| crystal | space group | system | theory | elastic stiffness constant C44 [GPa] | νH | polycrystalline longitudinal sound velocity [km/s] | shear sound speed (polycrystalline) [km/s] | Debye temperature from elastic constants [K] |
|---|---|---|---|---|---|---|---|---|
| Sr6CSeCl6 | P4/mmm, no. 123 | using the Sr6CTeCl6 cell parameters | DFT-PBEsol | 13.65 | 0.230 | 4.122 | 2.442 | 258.2 |